Q: What does DFT (PBEsol) give for SrNi2ZnF8 in Cmmm, #65?
A: The shear modulus (Hill average) is 28.57 GPa, the Young's modulus (Hill average) is 77.81 GPa, the largest spin moment on one atom is 1.676 μB, the Poisson's ratio (Hill average) is 0.362, the longitudinal speed of sound in a polycrystal is 5.400 km/s and the transverse speed of sound in a polycrystal is 2.514 km/s.

Q: What does DFT (PBEsol) give for TaNi2Al in Fm-3m?
A: The formation energy is -0.47 eV/atom.

Q: What does DFT (PBEsol) give for the (010) facet of Ge5S2Se2Te in Cm, #8 (3.9 Å thin film)?
A: The ionization energy is 4.88 eV.

Task: estimate the N12 result for V_P^{0} (3-fold site) in Ca2Ni3P4 in P-4m2, #115 (relative to the pure elements, supercell of 36 atoms) (remark: doubtful: it includes the strain energy of another functional's geometry).
Answer: formation energy 1.97 eV

Task: estimate the optPBE-vdW result for a neutral Cu vacancy in SrRuCuO5 in C2/c (32-atom cell, from the pure elements) (remark: doubtful: it includes the strain energy of another functional's geometry).
Answer: formation energy 1.89 eV

Task: estimate the r2SCAN+SOC result for the (10-10) facet of Y2IrGa3 in P6_3/mmc, #194 (14.1 Å thin film).
Answer: work function 3.12 eV

Task: estimate the hybrid DFT (HSE06) result for the (11-20) surface of Hf4GeC2P in P-6m2 (6.6 Å film).
Answer: density of states within about 0.2 eV of the Fermi level 0.425 states/eV per atom

Task: estimate the DFT (r2SCAN) result for Ti_Rh^{0} in TiRhCu4 in F-43m, #216 (relative to the pure elements, supercell of 24 atoms).
Answer: formation energy 0.81 eV